Simulation summary

| crystal | system | theory | remark | result |
|---|---|---|---|---|
| dissociation step *Ti(NH)Cl → *TiCl + *NH on the (100) facet of TiN terminated by both N and Ti | - | rev-vdW-DF2 | this method missed its lab check; the saddle has no imaginary mode on a rigid slab | energy barrier for the surface reaction from the adsorbed initial state 2.67 eV |
| SiCl2CH2CHCH2* → CH2CHCH2* + SiCl2* on Si-terminated PtSi(011) (b < a < c) | - | rev-vdW-DF2 | this method missed its lab check | energy barrier for the surface reaction from the adsorbed initial state 1.25 eV |
| elementary step CHCO* + * → CH* + CO* on Ir(111) | - | optB88-vdW//rev-vdW-DF2 | the same calculation in rev-vdW-DF2 missed its lab check | energy barrier for the surface reaction from the adsorbed initial state 0.44 eV |
| *CF2O → *CF2 + *O over Ru(0001) | - | RPBE//rev-vdW-DF2 | - | energy barrier for the surface reaction from the adsorbed initial state 0.73 eV; E_a,app (from the gas-phase reactant) 0.73 eV |
| reaction SiI* → I* + Si* on Si-terminated MnP-type RhSi(011) (axes b < a < c) | - | r²SCAN+rVV10//rev-vdW-DF2 | the same calculation in rev-vdW-DF2 missed its lab check | energy barrier for the surface reaction from the adsorbed initial state 0.17 eV |
| reaction Ti(cyclo[CCHCHCHCH])Cl3* → TiCl3* + cyclo[CCHCHCHCH]* on Al-terminated γ-TiAl(110) | - | optB88-vdW//rev-vdW-DF2 | the same calculation in rev-vdW-DF2 missed its lab check | energy barrier for the surface reaction from the adsorbed initial state 0.56 eV |
| cyclopentadiene dehydrogenation (CpH* → (Cp)* + H*) on Al-terminated Al3Ti(110) | - | RPBE//rev-vdW-DF2 | - | energy barrier for the surface reaction from the adsorbed initial state 0.77 eV; E_a,app (from the gas-phase reactant) 0.77 eV |
| splitting of chemisorbed SiH3Br into adsorbed SiH2Br and a hydrogen adatom on Si-terminated NbSi2(10-12) | - | optB88-vdW//rev-vdW-DF2 | the same calculation in rev-vdW-DF2 missed its lab check; it probably has a faster way to split; the top lies below the separated reactants or products | energy barrier for the surface reaction from the adsorbed initial state -0.03 eV; E_a,app (from the gas-phase reactant) -0.88 eV |
| reaction Co(iPr-amd)2* → Co(CH3CH(CH3)NC(CH3)NC(CH3)CH3)(iPr-amd)* + H* on Co/Si-terminated CoSi(100) | iPr-amd: N,N'-diisopropylacetamidinate | optB88-vdW//rev-vdW-DF2 | the same calculation in rev-vdW-DF2 missed its lab check; close to its periodic image, so may depend on the cell's size | energy barrier for the surface reaction from the adsorbed initial state 0.83 eV |
| cyclo[C(CCH3)CHCHCHCH]* → cyclo[C(CCH3)CCHCHCH]* + H* on the Si-terminated (111) surface of CoSi2 | - | r²SCAN+rVV10//rev-vdW-DF2 | the same calculation in rev-vdW-DF2 missed its lab check | energy barrier for the surface reaction from the adsorbed initial state 0.51 eV |
| reaction Mo((CH3)3CN)2(CH3NCH2)(N(CH3)2)* → Mo((CH3)3CN)2(N(CH3)2)* + CH3NCH2* on Mo(321) | - | r²SCAN+rVV10//rev-vdW-DF2 | the same calculation in rev-vdW-DF2 missed its lab check | energy barrier for the surface reaction from the adsorbed initial state 0.54 eV |
| CH3CHCH2* → CH3CCH2* + H* on the N-terminated ε-TaN(10-11) surface | - | rev-vdW-DF2 | this method missed its lab check | energy barrier for the surface reaction from the adsorbed initial state 0.82 eV; E_a,app (from the gas-phase reactant) -1.26 eV |
| dissociation of adsorbed Ru(CO)2 into adsorbed Ru(CO) and adsorbed CO on the Ru/Si-terminated (110) surface of CsCl-type RuSi | - | optB88-vdW//rev-vdW-DF2 | the same calculation in rev-vdW-DF2 missed its lab check | energy barrier for the surface reaction from the adsorbed initial state 0.70 eV |
| SiH3N(CH3)2* → N(CH3)2* + SiH3* on Si-terminated tetragonal WSi2(112) | - | RPBE//rev-vdW-DF2 | - | energy barrier for the surface reaction from the adsorbed initial state 0.63 eV; E_a,app (from the gas-phase reactant) 0.39 eV |
| splitting of chemisorbed CH2OH into adsorbed HCHO and a hydrogen adatom on Al-terminated Al3Ta(110) | - | RPBE//rev-vdW-DF2 | - | energy barrier for the surface reaction from the adsorbed initial state 0.67 eV |
| the reaction WO* → W* + O* on W(110) | - | r²SCAN+rVV10//rev-vdW-DF2 | the same calculation in rev-vdW-DF2 missed its lab check | energy barrier for the surface reaction from the adsorbed initial state 0.72 eV |